DFT results

Task: estimate the r²SCAN result for ordered Sc0.75Ga0.25N in R3m.
Answer: theoretical min. direct gap 2.19 eV

Q: What does r²SCAN give for copper zinc oxide (CuZn2O3) in Pm?
A: The theoretical min. direct gap is 0.88 eV.

Q: What does HSE06 give for RbK2NaRu2O8 in P21/c?
A: The theoretical min. direct gap is 2.40 eV.

Task: estimate the HSE06 result for ScAuSi in F-43m.
Answer: theoretical min. direct gap 1.92 eV

Q: What does HSE06 give for Cr4SeS5 in C2?
A: The theoretical min. direct gap is 1.40 eV.

Task: estimate the r2SCAN+rVV10 result for Si4Se9 in P21.
Answer: theoretical min. direct gap 1.58 eV

Task: estimate the HSE06 result for sodium copper phosphide (Na2CuP) in Cmcm.
Answer: theoretical min. direct gap 1.49 eV

Q: What does r2SCANh give for magnesium vanadium oxide (Mg2VO3) in P-3m1?
A: The theoretical min. direct gap is 3.34 eV, the ρ is 4.33 g/cm3 and the signed distance to the hull of all other phases (positive above) is -11 meV per atom.

Task: estimate the HSE06+D3 result for SnNbF6 in P-1.
Answer: theoretical min. direct gap 2.18 eV and ρ 4.00 g/cm3

Q: What does r²SCAN give for strontium zinc tin selenide (SrZnSnSe4) in Fdd2?
A: The theoretical min. direct gap is 1.96 eV.

Task: estimate the r²SCAN result for Rh2SiSe5 in P2/m.
Answer: theoretical min. direct gap 1.07 eV

Q: What does r²SCAN give for YHfGe2N5 in Pmc21?
A: The theoretical min. direct gap is 1.86 eV.

Q: What does r²SCAN give for delafossite AgAlO2 in R-3m (NSP calculation)?
A: The theoretical min. direct gap is 3.37 eV.

Task: estimate the HSE06 result for SrAuSF in Cmme.
Answer: theoretical min. direct gap 1.93 eV

Q: What does HSE06 give for copper magnesium vanadium oxide (CuMg4V2O10) in C2/m?
A: The theoretical min. direct gap is 1.80 eV, the ρ is 3.93 g/cm3 and the signed distance to the hull of all other phases (positive above) is 102 meV per atom.

Task: estimate the r²SCAN result for CaThNb2O8 in C2.
Answer: theoretical min. direct gap 4.42 eV

Task: estimate the HSE06 result for Sc2CHF in R-3m.
Answer: theoretical min. direct gap 1.91 eV

Task: estimate the r2SCAN+U result for cobalt platinum gallium oxide (CoPtGa2O6) in P-1.
Answer: theoretical min. direct gap 2.21 eV

Task: estimate the r2SCAN+rVV10 result for NiAs2S4 in Pnma.
Answer: theoretical min. direct gap 0.74 eV

Q: What does r²SCAN give for calcium gallium arsenide (Ca3Ga3As4) in P2/m?
A: The theoretical min. direct gap is 0.29 eV.

Task: estimate the r2SCAN+U result for Cd2TiF6 in R-3.
Answer: theoretical min. direct gap 2.58 eV

Q: What does HSE06 give for gallium vanadium sulfide (Ga2V4S7) in C2/m?
A: The theoretical min. direct gap is 1.48 eV.

Q: What does HSE06 give for MgBe6C2N2 in P-4m2?
A: The theoretical min. direct gap is 2.90 eV.

Q: What does HSE06 give for Cr6Se2S7 in Pca21?
A: The theoretical min. direct gap is 1.05 eV.